At the RPBE//rev-vdW-DF2 level, HCO adsorbed on a Ru(101̄5) slab already carrying 2.4 Me-amd per nm² (1.69 nm² cell, Me-amd: N,N'-dimethylacetamidinate) (remark: the same calculation in rev-vdW-DF2 missed its lab check on clean surfaces; an adsorbed state may be short-lived; the clean surface's cell may differ in width) shows a ΔE_ads relative to the clean surface (positive = weaker adsorption) of 0.70 eV.